Simulation summary

1. TiW in I4<sub>1</sub>/amd, #141: r2SCAN-L density of states within about 0.4 eV of the Fermi energy 1.424 states/eV per atom